Calculated properties

cubic NF3 in Pa-3, No. 205, element: F by the Bethe-Salpeter equation for an X-ray absorption spectrum (on r²SCAN's bands) => F K-edge XANES first-peak cross section (BSE) 4.80 Mb
rhombohedral NOF3 in R3m, No. 160 by the Bethe-Salpeter equation for an X-ray absorption spectrum (on r²SCAN's bands) => F K-edge XANES first-peak cross section (BSE) 4.41 Mb